Simulation summary

formula  space group  system  theory  remark  ballistic conductance per width (Fermi level shifted by -0.2 eV) [G₀/nm]  ballistic conductance per width (Fermi level shifted by -0.1 eV) [G₀/nm]  ballistic conductance per width (Fermi level shifted by +0.1 eV) [G₀/nm]  ballistic conductance per width (Fermi level shifted by +0.2 eV) [G₀/nm]
tetragonal W2N  I4_1/amd  free-standing (001) slab, 0.79 nm thick,, 12 atomic layers, both faces W-terminated and cut 0.14 Å above the next N layer, T = 300 K, current along the more conductive in-plane <100> axis  r2SCAN  not checked against measurements  8.54  8.63  7.44  7.59